Task: estimate the revTPSS result for perovskite lanthanum rhodate.
Answer: cell parameter a 5.813 Å, b-axis length 7.898 Å and c 5.445 Å
As measured, it has a = 3.94 Å (perovskite, only a listed, on the paper's own axes).

Task: estimate the GGA-PBE result for zinc-blende silicon carbide.
Answer: cell parameter a 4.380 Å
In the lab, it shows a = 4.37 Å (zincblende).